zinc blende Al0.67Sc0.33N with In on 16.7% of the cation sites, stress-free, one quasi-random Al24Sc16In8N48 cell
functional: PBEsol
remark: not checked against measurements
total energy relative to the wurtzite structure: 84.5 meV per formula unit

halite-structured GaN with a cation-site Be occupancy of 8.33% and an anion-site O occupancy of 8.33%, σ = 0, single SQS configuration, Ga44Be4N44O4
functional: HSE06 on r²SCAN+rVV10 geometries
remark: the same calculation in r2SCAN+rVV10 missed its lab check
total energy relative to the wurtzite structure: 888.0 meV per formula unit

layered hexagonal GaN (layers constrained to be planar) co-doped with 8.33% Zn on the cation sublattice and 8.33% O on the anion sublattice, σ = 0, single SQS configuration, Ga44Zn4N44O4
functional: PBEsol
remark: not checked against measurements
total energy relative to the wurtzite structure: 422.1 meV per formula unit

zinc blende GaN doped with 8.33% B on the cation sites, σ = 0, single SQS configuration, Ga44B4N48
functional: LDA
remark: not checked against measurements
total energy relative to the wurtzite structure: 8.7 meV per formula unit

B1-phase ZnO with Sc occupying 4.17% of the cation sites and 2.08% of the cation sites vacant for charge compensation, σ = 0, single SQS configuration, Zn45Sc2O48
functional: HSE06 on r²SCAN+rVV10 geometries
remark: the same calculation in r2SCAN+rVV10 missed its lab check
total energy relative to the wurtzite structure: 206.2 meV per formula unit

zinc-blende-type Al0.67Sc0.33N alloyed with Ti, with cation-site fractions of 18.8% Ti and 6.25% compensating vacancies, σ = 0, single SQS configuration, Al20Sc16Ti9N48
functional: r²SCAN
remark: not checked against measurements
total energy relative to the wurtzite structure: 157.2 meV per formula unit

rock salt AlN with B on 16.7% of the cation sites, stress-free, one quasi-random Al40B8N48 cell
functional: r²SCAN
remark: the same calculation in r2SCAN+rVV10 missed its lab check
total energy relative to the wurtzite structure: 418.9 meV per formula unit

Ca/Hf co-substituted AlN in the layered hexagonal phase, kept flat, with cation-site fractions of 8.33% and 8.33%, respectively, σ = 0, single SQS configuration, Al40Ca4Hf4N48
functional: r²SCAN+rVV10
remark: not checked against measurements
total energy relative to the wurtzite structure: 190.8 meV per formula unit

Zn/Ti co-substituted AlN in the layered hexagonal phase, kept flat, with cation-site fractions of 16.7% and 16.7%, respectively, σ = 0, single SQS configuration, Al32Zn8Ti8N48
functional: r²SCAN+rVV10
remark: not checked against measurements
total energy relative to the wurtzite structure: 151.2 meV per formula unit

zinc blende Al0.67Sc0.33N in which O replaces 12.5% of the anions and 4.17% of the cation sites are vacant for charge compensation, σ = 0, single SQS configuration, Al30Sc16N42O6
functional: PBEsol
remark: not checked against measurements
total energy relative to the wurtzite structure: 106.6 meV per formula unit

zinc blende Ga0.75Sc0.25N doped with 8.33% B on the cation sites, σ = 0, single SQS configuration, Ga32Sc12B4N48
functional: HSE06 on r²SCAN+rVV10 geometries
remark: not checked against measurements
total energy relative to the wurtzite structure: 55.7 meV per formula unit

zinc blende AlN doped with 50% Ga on the cation sites, σ = 0, single SQS configuration, Al24Ga24N48
functional: PBEsol
remark: not checked against measurements
total energy relative to the wurtzite structure: 21.7 meV per formula unit